* 4H-silicon carbide (P6_3mc), P incorporated on the Si sublattice neighboring vanadium incorporated on the Si sublattice, 4H host, 0 charge state, spin-1 center on two quasi-cubic Si sites, symmetry close to C1: PBEsol on HSE06 geometries net spin magnetization summed over all C sites 0.09 electrons, net spin magnetization summed over all P sites 0.02 electrons, net spin magnetization summed over all Si sites 0.20 electrons, net spin magnetization summed over all V sites 1.69 electrons
* a-InGaO (In:Ga = 1:5), O atom (bonded to 1 In and 2 Ga at 1.84 to 2.07 Å), quenched, defect-free, sample ID 7: DFT (r2SCAN) (remark: such values missed their lab check; a learned potential made the glass) ¹⁷O quadrupolar coupling constant C_Q 4.70 MHz, η_Q 0.17
* low-density amorphous structure of InGaZnO4 at 4.75 grams per cubic centimetre, O atom (bonded to 2 In and 1 Ga; 3.16 Å from the defect) at interstitial H (charge -1; as a hydroxyl; nearest metals Zn at 2.6 Å, Zn at 2.7 Å, In at 3.0 Å, Ga at 3.5 Å and In at 3.8 Å): LAK on r2SCAN geometries (remark: such values missed their lab check; a learned potential made the glass; the structure isn't a minimum in HSE06; metals trap two of the electrons, and in HSE06 such forms are almost never as stable as charge +1; includes a lasting rearrangement of the glass) ¹⁷O quadrupolar coupling constant C_Q 4.29 MHz
* hydroxylated α-cristobalite SiO2(101) (single silanols, 4.9 OH/nm²), band of the O-H stretch of weakly hydrogen-bonded OH bonded to Si (the higher in wavenumber of 2 such; 3 modes per cell) at the reacting site before the step O-H* + HfBr4 → O-HfBr3* + HBr, 1.6 nm² surface cell: DFT-PBEsol (remark: not checked against measurements; rough, from few k-points) in-plane infrared intensity I_x + I_y per cell 1200 km/mol
* Ir(CF3COCHCOCF3)(CO)2 adsorbed on Ir(100), hfac: hexafluoroacetylacetonate: optB88-vdW//rev-vdW-DF2 (remark: the same calculation in rev-vdW-DF2 missed its lab check on binding energies) adsorption free energy in the harmonic approximation at 200 °C and 10 Pa -2.05 eV, adsorption free energy in the harmonic approximation at 300 °C and 10 Pa -1.75 eV, adsorption free energy in the harmonic approximation at 400 °C and 10 Pa -1.45 eV
* InSb (F-43m) at a substitutional Cd doping level of 4.5×10²⁰ cm⁻³ (In-site dopant fraction x = 3.12%), periodically arranged neutral impurities, cell dimensions from r2SCAN+rVV10 for the undoped crystal, no spin-orbit interaction: LAK on r2SCAN geometries (remark: not checked against measurements) band velocity at E_F normalised to the undoped value after correction for band folding by the dopant array 0.99, unfolded-band spectral weight at k_F 96 %, Cd band character at E_F 1.6 %, Fermi-surface band character from the original atom on the dopant site, before substitution 0.7 %
* layered hexagonal (held flat) AlN with Mg on 16.7% of the cation sites and Zr on 16.7% of the cation sites, clamped to the wurtzite phase's (0001) plane at -2% biaxial strain, one quasi-random Al32Mg8Zr8N48 cell: r2SCAN+rVV10 volume per cation 20.40 Å^3, unit-cell c/a ratio 1.468, σ_∥ (mean in-plane stress, tensile positive) -37.5 GPa
* diffusion of Be along the Rh(111)–α-quartz SiO2(0001) coincidence boundary, SiO2 being O-terminated, 13:4 lattice match, 13.9° rotation, strains of -1.5% and -1.5% in SiO2: RPBE (remark: the same calculation in r2SCAN missed its lab check; an idealized interface) barrier to beryllium migration by an interstitial or interstitialcy mechanism along [-101] 1.27 eV, barrier to beryllium migration by an interstitial or interstitialcy mechanism along [1-21] 1.27 eV
* surface reaction CH3C(O)CHC(CH2)O(ads) + O(ads) → CH2C(O)CHC(CH2)O(ads) + OH(ads) on Rh(100): optB88-vdW//rev-vdW-DF2 (remark: not checked against measurements) ΔE of reaction with adsorbates at infinite separation -0.46 eV
* monoclinic hafnia (P2_1/c), Ca incorporated on the Hf sublattice neighboring Ti incorporated on the Hf sublattice (Ca_Hf–Ti_Hf), most favourable atomic arrangement for each defect charge: DD-r2SCAN (remark: the pair may not be bound; its two charges lie on unlike sites or axes; not checked against measurements) (3-/2-) defect level above the top of the valence band 4.75 eV, pressure coefficient of the (-2/-3) transition level relative to the valence band maximum 28 meV/GPa, shift per unit pressure of the (-2/-3) trap depth measured from the conduction band edge, E_C − E_T -20 meV/GPa
* clean InAs(001)-β2(2×4), reaction SiH4(g) → SiH3* + H* (dissociative adsorption) at the two atoms of one dimer (bare As and bare As), the dimer is a top one, 2.96 nm² cell: HSE06-D3(BJ)//r2SCAN+rVV10 (remark: not checked against measurements) binding energy before reaction (negative if bound) -0.43 eV, energy of the product relative to the separated reactants 0.03 eV
* AlN(10-10), with one OH on each top Al and one H on each top N, band of the Al-O stretch of OH bonded to Al (mixed with the bend of OH bonded to Al; motion of the slab's own bonds; 4 modes per cell) at the reacting site before the step O-H* + MoO2Cl2 → O-MoO2Cl* + HCl, 0.9 nm² cell: r2SCAN+rVV10 intensity-weighted centroid of the harmonic frequencies 791 cm⁻¹, vibrational wavenumber in the harmonic approximation with hydrogen exchanged for deuterium 797 cm⁻¹
* Cu substituting for Ru at the Σ7 (321)[-111] symmetric tilt grain boundary in CsCl-type RuAl, 3.0 solute atoms per nm²: r2SCAN + Landauer transport (remark: this method missed its lab check on pure metals' clean boundaries; may not be converged) solute contribution to the specific grain boundary resistance -0.11 fΩ m², areal resistance 1.01 fΩ m², mean electron reflection probability 58.0 %, specific Landauer conductance (per unit area) 0.5749 ×10¹⁵ S/m²
* As_2O≡Ga• centre near the interface of Al2O3 on cation-terminated In0.5Ga0.5As(001), 0.5 Å into the In0.5Ga0.5As from interface 2, the lower cation-terminated (001) face of In0.5Ga0.5As against Al2O3, total charge 0, reaction: among the atoms of Ga-H + H′2, a step that breaks In-H and H-H and forms Ga-H, In-O and H-H: RPBE (remark: one path at one site in one model; a more direct path may be much lower; not checked against measurements) energy of the activated complex (ref. charge-neutral passivated site alone and free H2) 1.14 eV
* H-terminated Si(110) (apart from the reaction site), band of the rock of SiH3 bonded to Si (mixed with the motion of the slab's own bonds; 2 modes per cell) at the reacting site after the step SiH3CH3(g) → SiH3* + CH3* (at two bonded surface atoms (bare Si and bare Si)), 1.3 nm² surface cell: DFT-PBEsol (remark: the product may have lower forms) intensity-weighted centroid of the harmonic frequencies 498 cm⁻¹
* pre-reactive complex for the protonolysis reaction NbI5 + H2O2 → Nb(OOH)I4 + HI in the gas phase, 2S+1 = 1: PBE0-D3(BJ)//ωB97X-D3(BJ) (remark: not checked against measurements) enthalpy relative to the separated reactants at 298 K -52.4 kJ/mol
* TaTiN2 (I4_1/amd), vacancy-assisted Be migration, ordered alloy, substitutional on the N site, paired with a N vacancy: DFT (r2SCAN) (remark: not checked against measurements) solute–vacancy binding energy (positive = attractive) 0.09 eV
* a single Ni adatom on two layers of pseudomorphic Ni on Ru(0001): transition-state theory on RPBE (remark: not checked against measurements; it's partly embedded in the top layer; the added element's arrangement is assumed; the prefactor is assumed, and may be tenfold off) hopping rate per path in the easiest direction at 25 °C 6.4e+06 s⁻¹, hopping rate per path in the easiest direction at 100 °C 1.3e+08 s⁻¹, hopping rate per path in the easiest direction at 250 °C 4.2e+09 s⁻¹, hopping rate per path in the easiest direction at 400 °C 3.1e+10 s⁻¹
* reaction Ti(CH3)2Cp2(g) + 16 SiH2I2(g) → TiSi2(s) + 2 SiI4(g) + 12 SiI2(g) + 12 CH4(g): ωB97M(2) with measured sublimation enthalpies and rev-vdW-DF2's formation energy of the solid (remark: the same calculation in ωB97M-V missed its lab check) reaction enthalpy at 298 K 5.07 eV
* acidic Ge–Si hydrolysis (cluster: Ge(SiH3)2(OH)-SiH3, model for: SiGe, etchant: aq. H3O⁺), explicit solvation by 3 extra waters, 1 molar etchant, direct channel, not via an adduct: ωB97M-V/SMD//B3LYP-D4 (remark: this method missed its lab check; probably too high, as the hydronium must stay beside the bond; ωB97M-V's barriers for Ge and SiGe are far above those from measured etch rates) gas-phase electronic contribution to the activation free energy at 25 °C 138.7 kJ/mol, continuum solvation component of the Gibbs free energy barrier at 25 °C -6.7 kJ/mol, zero-point energy contribution to the Gibbs free energy of activation at 25 °C -6.3 kJ/mol, thermal correction to ΔH‡ at 25 °C (ZPE not included) -1.7 kJ/mol, ΔG‡ − ΔH‡ at 25 °C (entropic term, −TΔS‡) 57.1 kJ/mol
* reaction CoCl2(g) + Si2H6(g) → Co(SiH3)Cl(g) + SiH3Cl(g): transition-state theory with Eckart tunneling on ωB97M-V//ωB97X-D3(BJ) (remark: not checked against measurements) log10 P_rxn (per collision, T = 100 °C, high-pressure limit) -15.7, log10 P_rxn (per collision, T = 200 °C, high-pressure limit) -13.2, log10 P_rxn (per collision, T = 300 °C, high-pressure limit) -11.6, log10 P_rxn (per collision, T = 400 °C, high-pressure limit) -10.4
* the reaction Si3H8* → SiH3SiH2SiH2* + H* on Si-terminated NiSi2(111) precovered with 7.8 CO per nm², 1.15 nm² cell: rev-vdW-DF2 (remark: the layer has a lower arrangement that the search missed; the surface itself rearranges; counts from the reactant's rearranged layer; the top may be too high, as its layer is in a higher form than the reactant's; the layer is metastable) TS Si···H distance (bond cleavage) 1.71 Å, ν‡ (magnitude of the imaginary frequency, fixed slab) 246 cm⁻¹, Bader charge on the adsorbate in the transition state (net) -0.12 e, E_ZPE(TS) − E_ZPE(IS) -0.05 eV
* the reaction AlH3(N(CH3)3)* → AlH2(N(CH3)3)* + H* on Mo(110) precovered with 10.7 F per nm², 1.12 nm² cell: harmonic transition-state theory on rev-vdW-DF2 (remark: this method missed its lab check on clean surfaces' barriers; the layer rearranges into a higher form than its reference, and a lower one may exist; an adsorbed state may be short-lived; it may split as it lands; the layer has a lower arrangement that the search missed; may be too fast, as any rise to the separated fragments isn't counted) decadic logarithm of the forward rate coefficient in s⁻¹ at 200 °C 12.4, decadic logarithm of the forward rate coefficient in s⁻¹ at 300 °C 12.5, decadic logarithm of the forward rate coefficient in s⁻¹ at 400 °C 12.6
* a 6-atom Zn cluster on bare rutile TiO2(110), lowest form found, unreacted with the surface: HSE06+D3(BJ)//r2SCAN+rVV10 (remark: the same calculation in r2SCAN+rVV10 missed its lab check; the program warned about an electronic state; depends on the slab's thickness; the flat form isn't level) cluster binding energy per atom vs. separated adatoms on the surface (positive = bound) 0.53 eV, cohesive energy per atom of the adsorbed cluster, including its bonding to the surface, vs. free atoms (positive = bound) 0.86 eV, reaction energy for dissociation into adsorbed fragments of 4 and 2 atoms 0.76 eV
* hydroxylated α-Al2O3(1-102), with 4.1 terminal OH and 4.1 bridging OH per nm², C atom (bonded to H, N and C; one of 2 alike) of intact adsorbed pyridine, coverage 0.82 per nm²: r2SCAN ΔSCF on r2SCAN+rVV10 geometries (remark: not checked against measurements) core-level C 1s binding-energy shift relative to C bonded to H, N and C in gaseous pyridine -0.63 eV, initial-state part of the C 1s shift (relative to C bonded to H, N and C in gaseous pyridine) 0.47 eV, final-state (screening) part of the C 1s shift (relative to C bonded to H, N and C in gaseous pyridine) -1.10 eV
* bare AlAs (110) surface, reaction GaCl3(g) → GaCl2* + Cl* (dissociative adsorption; GaCl2 goes to the As atom and Cl to the Al atom) at two bonded surface atoms (bare Al and bare As), cell area 1.36 nm²: r2SCAN+rVV10 (remark: this method missed its lab check on barriers; other bonds change too; the saddle may be that of another motion) reverse barrier 0.24 eV
* GaAs (gallium arsenide), Ga-on-As antisite defect neighboring N incorporated on the As sublattice (Ga_As–N_As), charge -1, spin 1/2, about C1 symmetry, nucleus: Ga with 4 Ga at 2.38 to 2.50 Å, part of the defect and with the most spin: hybrid DFT (HSE06) (remark: the isotropic part lacks core polarization) gallium-69 hyperfine parameter along the principal axis of weakest coupling 95.0 MHz, ⁶⁹Ga principal hyperfine coupling constant (second largest in magnitude) -141 MHz, ⁶⁹Ga A-tensor eigenvalue of largest magnitude -143 MHz
* a-InGaO (In:Ga = 2:1), O atom (bonded to 1 In and 2 Ga; 2.78 Å from the defect) at an O vacancy holding two H (charge +2; as one H on metal and a hydroxyl; the missing O was bonded to 2 In and 2 Ga; nearest metals Ga at 1.9 Å, In at 2.2 Å, In at 2.3 Å, Ga at 3.3 Å and Ga at 3.5 Å): HSE06 on r2SCAN geometries (remark: such values missed their lab check; a learned potential made the glass) ¹⁷O quadrupolar coupling constant C_Q 5.39 MHz
* wurtzite-type AlN with gallium substituted on 4.17% and gadolinium on 4.17% of the cation sites, no applied stress, one quasirandom Al44Ga2Gd2N48 supercell, lowest-energy route found for polarity inversion of 48 f.u., path unconstrained: DFT (r2SCAN) (remark: not checked against measurements) barrier height for polarization switching 83.6 meV per formula unit
* a-In–Ga–Zn–O with cation ratio In:Ga:Zn = 2:1:3, O atom (neighbours Zn at 1.94 Å (which has 4 O), Ga at 1.96 Å (5 O), Zn at 2.03 Å (4 O), Zn at 2.06 Å (5 O); 3.04 Å from the defect) at an O vacancy holding one H (charge +1; as H on metal; the missing O was bonded to 1 In and 2 Zn; nearest metals Zn at 1.8 Å, In at 2.0 Å, Zn at 2.6 Å, Zn at 3.4 Å and Zn at 3.4 Å): HSE06 ΔSCF on r2SCAN geometries (remark: not checked against measurements; a learned potential made the glass; without the cell's charged background, about 0.2 eV higher per unit of positive charge) core-electron binding energy shift ΔCEBE of O 1s from the O mean in the defect-free film 0.68 eV
* gas-phase reaction Hf(CH3O)(MeCp)2(CH3) + Si(O)(OSiH3)2 → Hf(OSi(CH3)(OSiH3)2)(CH3O)(MeCp)2, second reactant: a molecular model of a silanone, which is an Si=O; surface modeled: silica: ωB97X-D3(BJ) Hf–C distance in the product (broken bond) 4.74 Å, residual Hf···C Mayer bond order in the product after cleavage of that bond 0.00, r(Hf–O) for the bond formed in the product 2.00 Å, BO_Mayer(Hf–O) of the new bond in the product 0.85, r(Si–C) for the bond formed in the product 1.85 Å, BO_Mayer(Si–C) of the new bond in the product 1.23
* clean Ta(110), ordered monolayer of the phosphonic acid C6H7O3P (R-PO(OH)2 → RPO3* + H2, R = phenyl), 4.35 molecules per square nanometre, with 2 in the computational cell: rev-vdW-DF2 (remark: this kind of calculation missed its lab check; such changes were mostly too negative) WF shift vs. uncoated substrate -2.26 eV